- gas-phase dissociation YCl2(OMe)⁻ → YCl(OMe)⁻ + Cl: ωB97M-V//ωB97X-D3(BJ) (remark: not checked against measurements) energy of dissociation at 0 K 5.23 eV
- rock salt AlN with Mg on 4.17% of the cation sites and Sn on 4.17% of the cation sites, stress-free, one quasi-random Al44Mg2Sn2N48 cell: r2SCAN+rVV10 (remark: this method missed its lab check) relative energy with respect to the wurtzite phase 317.5 meV per formula unit
- intermediate of the gas-phase ligand exchange RuCp2 + Al(CH3)3 → Ru(CH3)Cp + Al(CH3)2Cp, singlet, with both the old and the new bonds: ωB97M-V//ωB97X-D3(BJ) (remark: not checked against measurements) H(298 K) − ΣH(free reactants, 298 K) 130.8 kJ mol⁻¹
- a-InGaZnO (In:Ga:Zn = 2:1:3), O atom (bonded to 1 In and 3 Zn at 1.97 to 2.18 Å), defect-free, quenched sample 1: LAK on r2SCAN geometries (remark: such values missed their lab check; a learned potential made the glass) oxygen-17 quadrupolar coupling C_Q -2.13 MHz
- (2×1)-reconstructed Si(100) surface with each dimer atom capped by one Cl, surface Si atom (bonded to Cl and 2 Si, and to F of the adsorbate; 1.7 Å below the adsorbate-free surface's top heavy atom; one of 2 alike) beside reacted F2 (split into 2 × F (on Si)), coverage 0.85 per nm²: r2SCAN+rVV10 (remark: other products may be lower) silicon–chlorine bond length 2.06 Å, interatomic distance between bonded Si atoms 2.37 Å, r(Si_surf–F_ads) 1.60 Å
- an isolated pair of neutral N and Ge atoms, lowest electronic state found, head-on collision, by centre-of-mass energy: scalar-relativistic r2SCAN (remark: not checked against measurements) classical turning point at 1000 eV 0.3837 Å, classical turning point at 3000 eV 0.2392 Å
- beta-gallium sesquioxide (space group C2/m, no. 12), Mg incorporated on the Ga sublattice, charge +1, spin 1, on the Ga site with 6 O at a mean 2.00 Å, about C1 symmetry, nucleus: O with 3 Ga at 1.90 to 2.05 Å, 4.64 Å from the atom with the most spin: HSE isotropic part of the ¹⁷O hyperfine tensor -35.3 MHz, ¹⁷O anisotropic hfi parameter (A∥ − a)/2 -32.1 MHz, e²qQ/h for ¹⁷O -2.63 MHz, η_Q 0.20, Voronoi atomic spin population ρ 0.391 electrons, net s-electron spin within the atom's projector augmented-wave sphere 0.011 electrons
- gas-phase electron-impact dissociative ionization Li(O2CH) + e⁻ → O2CH⁺ (rearranged) + Li + 2e⁻: r2SCAN-D4//ωB97X-D3(BJ) (remark: not checked against measurements) reaction threshold energy from thermochemistry at 0 K 12.77 eV
- AlCl bound to hydroxylated α-Al2O3(0001), areal density of bridging OH 15.3/nm², coverage 0.73 per nm², intact: r2SCAN+rVV10 (remark: not checked against measurements; partly dissociated, with a bond stretched by over 18%) adsorption energy (negative if bound) -1.23 eV
- α-quartz silicon(IV) oxide, Au incorporated on the Si sublattice, net spin 2 μB at charge +1 and 1 μB at charge 0: r²SCAN (remark: such values missed their lab check) reorganisation energy λ for q = 0, starting at the q = +1 equilibrium geometry 0.70 eV
- β-Ga2O3 (C2/m) with Sn on 1.67% of the Ga sites (6.3×10²⁰ cm⁻³), periodic array of neutral dopants, site beside 6 O, at the undoped r2SCAN lattice, site symmetry m: r²SCAN (remark: not checked against measurements) mean bond distance between the tin atom and its first neighbours 2.062 Å, shortest nearest-neighbour bond length at the tin atom 2.022 Å, longest Sn nearest-neighbor bond length 2.107 Å, shift of Sn away from its nominal lattice site 0.01 Å, average nearest-neighbor distance of the replaced atom in the undoped crystal 1.998 Å, ⟨Δa/a⟩ expected on full cell relaxation 0.274 %
- electron-induced cleavage of a free V(OH)3 molecule into neutral V(OH)2, the OH⁺ fragment ion and 2 outgoing electrons: ωB97M-V//ωB97X-D3(BJ) (remark: not checked against measurements) reaction threshold energy from thermochemistry at 0 K 16.89 eV
- cleavage of the Si–N bond of the silicon nitride cluster model SiF3-NHSiH3 by H2SO4 in aqueous solution, 3 further explicit waters, etchant at 1 mol/L, its parts already together, associative path: LC-ωPBE-D3(BJ)/SMD//B3LYP-D4 (remark: this method missed its lab check; rough, as its top isn't a saddle; ωB97M-V's Si-N barriers are far below those from measured etch rates) effective activation Gibbs energy at 25 °C (maximum rise above the lowest preceding minimum, reactants and off-path minima included) 55.6 kJ mol⁻¹, lg(k/s⁻¹) per bond from Eyring theory at 25 °C and c(preassociated etchant) = 1 mol/L 3.1
- gallium mononitride, O incorporated on the N sublattice paired with a F interstitial, in its lowest form at each charge: r²SCAN (remark: not checked against measurements) lowest principal value of the force dipole tensor at defect charge q = 0 (positive when it dilates the crystal) 8.2 eV, second-largest principal component of the elastic dipole tensor for charge state 0 (positive if the defect expands the lattice) 8.3 eV, elastic dipole tensor, max. principal value (q = 0, > 0 for expansion) 15.1 eV
- the gas-phase ion-pair formation e⁻ + Ta(O)Me → TaMe⁺ + O⁻ + e⁻: B2GP-PLYP-D3(BJ)//ωB97X-D3(BJ) (remark: not checked against measurements) reaction threshold energy from thermochemistry at 0 K 13.63 eV
- Te-doped InAs (F-43m, 6.25% of As sites substituted, 1.1×10²¹ cm⁻³), periodic array of neutral dopants, at the undoped r2SCAN+rVV10 lattice, no spin-orbit coupling: HSE06 on r2SCAN geometries (remark: this method missed its lab check) rigid-band blue shift of the absorption edge of the undoped host at the same electron density 1.615 eV, m*_opt (undoped host, rigid bands, same electron concentration) 0.248 mₑ, unscreened plasmon energy of the undoped host at matched electron density in the rigid-band approximation (RBA) 2.48 eV
- initially bare CoSi2(111), ending in a Si-Co-Si trilayer, after adsorbing 3.6 H per nm², removal of one surface atom as Co(g), 1.10 nm² cell: RPBE//r2SCAN+rVV10 (remark: not checked against measurements; an upper bound) removal energy at the easiest site found, with any ligands taken from the surface 6.00 eV
- gas-phase ion-pair dissociation e⁻ + MoFCl → MoF⁺ + Cl⁻ + e⁻: CCSD(T)//ωB97X-D3(BJ) (remark: not checked against measurements) reaction threshold energy from thermochemistry at 0 K 8.54 eV
- gas-phase dissociative electron attachment e⁻ + Ru(allyl)2 → Ru(allyl)⁻ + allyl: ωB97M-V//ωB97X-D3(BJ) (remark: not checked against measurements; a ground state's spin is unsure; spin-contaminated; lacks the spin-orbit correction) reaction threshold energy from thermochemistry at 0 K 2.78 eV
- the Σ3 (441)/(225)[1-10] asymmetric tilt grain boundary in CsCl-type RhAl: r²SCAN (remark: not checked against measurements) specific grain boundary energy 1.552 J m⁻², V_exc per unit area 0.42 Å
- amorphous indium zinc oxide with an atomic In:Zn ratio of 1:3, Zn atom (bonded to 4 O; 3.19 Å from the defect) at interstitial H (charge +1; as a hydroxyl; nearest metals Zn at 2.3 Å, In at 2.7 Å, Zn at 2.7 Å, Zn at 2.8 Å and In at 2.8 Å): r²SCAN (remark: not checked against measurements; a learned potential made the glass; without the cell's charged background, about 0.2 eV higher per unit of positive charge; with the core hole its sign may differ) Zn 1s binding energy shift in the initial-state approximation, relative to the Zn mean in the pristine film 0.02 eV, defect-induced initial-state shift in the Zn 1s binding energy of the same atom 0.07 eV
- amorphous In-Ga-Zn oxide (In:Ga:Zn = 4:1:1), O atom (bonded to 3 In and 1 Zn; 3.30 Å from the defect) at an O vacancy holding one H (charge +1; as H on metal; the missing O was bonded to 2 In and 2 Ga; nearest metals Ga at 1.8 Å, Ga at 2.0 Å, In at 2.3 Å, In at 2.4 Å and Ga at 3.4 Å): LAK on r2SCAN geometries (remark: such values missed their lab check; a learned potential made the glass) oxygen-17 quadrupolar coupling C_Q -2.08 MHz
- one Cr atom on free-standing pristine monolayer 1H-MoS2: HSE06+rVV10 on r2SCAN+rVV10 geometries (remark: not checked against measurements; assumes that the spin changes freely) through-plane migration barrier across the sheet from the landing site 3.61 eV
- amorphous In-Ga-Zn oxide (In:Ga:Zn = 1:3:6), Zn atom (bonded to 5 O; to 4 O without the defect; 2.37 Å from the defect) at interstitial H (charge -1; as a hydroxyl; nearest metals Zn at 2.4 Å, Zn at 2.4 Å, In at 2.6 Å, Zn at 2.7 Å and Zn at 2.7 Å): HSE06 on r2SCAN geometries (remark: such values missed their lab check; a learned potential made the glass; metals trap two of the electrons, and in HSE06 such forms are almost never as stable as charge +1) ⁶⁷Zn quadrupolar coupling constant C_Q -13.1 MHz